Q: What does HSE06 (relaxed in HSE06) give for interstitial H in amorphous In-Sn oxide (In:Sn = 1:1) (remark: a learned potential made the glass; not checked against measurements; leaves out levels buried in the valence band; some of its traps are shallow in r2SCAN, and may ionise in a larger cell)?
A: The standard deviation of the occupied single-particle (Kohn-Sham) defect level across sites, hydroxyl beside two trapped electrons, q = -1 is 0.25 eV.